DFT results

According to DFT-PBE, CrF₂O in P3₁12, trigonal has a volume of 11 Å³/atom. According to DFT-r2SCAN, Li3PO4 in Pnma has a density of 2.46 g/cm³, an energy above competing phases of -148 meV/atom and a cohesive energy of 5.02 eV/atom. As measured, it has a density of 2.45 g/cm³ (orthorhombic (S1_2)). At the DFT-HSE06 level, AgBaFSe in Cmme, orthorhombic shows a theoretical least direct gap of 3.00 eV and a density of 5.90 g/cm³. At the DFT-r2SCAN level, MnS₂Zn in I-42d, tetragonal shows a largest atomic moment of 4.13 μB, a magnetisation of 0.00 T and a lead of parallel spins over the best other order of -114 meV per magnetic atom. At the r²SCAN+U level, CsFeGeO₄ in P6₃, hexagonal shows a volume of 18 Å³/atom. According to DFT-HSE06, cubic Hf₃N₄ in I-43d, cubic has a theoretical least direct gap of 1.95 eV. When it is measured, the band gap is 1.8 eV (cubic Th3P4 type, nearly direct; spectroscopy combined with theory, soft X-ray spectroscopy). According to r²SCAN+rVV10, tetragonal AuCsI₃ perovskite has an energy of formation of -0.8 eV/atom. At the r²SCAN+U+rVV10 level, Sr3Co2O5Cl2 in Ccce shows a largest atomic moment of 2.79 μB and a magnetisation of 0.00 T. According to r²SCAN+U, Mn₂NiO₆Ti in R3, rhombohedral has a density of 5.08 g/cm³ and an energy above competing phases of 35 meV/atom. At the DFT-r2SCAN level, Pb₃Sr₅ in I4/mcm, tetragonal shows a volume of 39 Å³/atom. At the DFT-r2SCAN level, AuNa₅Sb₂ in R-3m, rhombohedral shows a net moment of 0.0 μB/atom. According to PET-OMAD corrected by PBEsol, by classical dynamics, CsZr2V3O12 in R-3c (temperature: 800) has a mean linear thermal expansion from 300 K to 800 K in dynamics under a potential corrected by DFT of -1.3 10⁻⁶/K.